DFT results

* Ti2CoNiSi2 [Pmc21]: HSE (remark: doubtful: it includes the strain energy of another functional's geometry) heat of formation -0.76 eV/atom
* Au$_{3}$Rh$_{4}$Y$_{6}$Zn$_{3}$ [Amm2]: GGA-PBEsol heat of formation -0.69 eV/atom
* N$_{6}$TaTi$_{5}$ [C2/m]: SevenNet-l3i5 (machine-learned potential) heat of formation -1.66 eV/atom
* NiTaTe$_{2}$ [Pmna]: r2SCAN+rVV10 heat of formation -0.41 eV/atom
* Sc2Te5S [Cm]: PET-OMAD-S (machine-learned potential) (remark: doubtful: it includes the strain energy of another functional's geometry) heat of formation -0.78 eV/atom
* Ti6AlAs2 [P-62m]: r²SCAN heat of formation -0.72 eV/atom
* CoFe$_{2}$Ge [F-43m]: PET-OMat-S (machine-learned potential) heat of formation -0.17 eV/atom
* AgFO [C2/m]: r²SCAN heat of formation -0.63 eV/atom
* Mg$_{4}$STe$_{4}$Zn [P1]: HSE heat of formation -1.02 eV/atom
* Tl3Sb2AsTe6 [C2/m]: HSE heat of formation -0.20 eV/atom
* FeMnMo$_{2}$V$_{4}$ [Pmm2]: PET-OMat-S (machine-learned potential) heat of formation -0.15 eV/atom
* AgLaMgSi$_{2}$ [I-4m2]: OFR2 (remark: doubtful: it includes the strain energy of another functional's geometry) heat of formation -0.50 eV/atom
* Ag2AlBO4 [I-4]: r²SCAN heat of formation -1.86 eV/atom
* CaHNSr [Imma]: MS2 heat of formation -0.75 eV/atom
* Mg2CdHgTe2Se2 [P1]: r²SCAN heat of formation -0.84 eV/atom
* Ba$_{5}$In$_{4}$Mg$_{4}$ [C2/m]: HSE (remark: doubtful: it includes the strain energy of another functional's geometry) heat of formation -0.32 eV/atom
* AsGa$_{2}$In$_{4}$Sb$_{5}$ [Pmm2]: BEEF-vdW (remark: doubtful: it includes the strain energy of another functional's geometry) heat of formation -0.12 eV/atom
* SrMg2F6 [P-31m]: GAM (remark: doubtful: it includes the strain energy of another functional's geometry) heat of formation -3.60 eV/atom
* CaS2O6 [R3], sheet, 1 layer: LDA heat of formation -1.95 eV/atom
* Ge3C2 [Imm2]: AM05 (remark: doubtful: it includes the strain energy of another functional's geometry) heat of formation 0.49 eV/atom
* Mg$_{4}$Pt$_{5}$Ti [P4/mmm]: HSE (remark: doubtful: it includes the strain energy of another functional's geometry) heat of formation -0.99 eV/atom
* Co$_{2}$CsP$_{2}$ [I4/mmm]: OFR2 (remark: doubtful: it includes the strain energy of another functional's geometry) heat of formation -0.64 eV/atom
* Ga$_{4}$SSe$_{3}$ [Cm]: PET-OMat-S+D3(BJ) (machine-learned potential) heat of formation -0.59 eV/atom
* 6H-BaFeO$_{3}$ [P6$_{3}$/mmc]: optB88-vdW (remark: doubtful: it includes the strain energy of another functional's geometry) heat of formation -2.49 eV/atom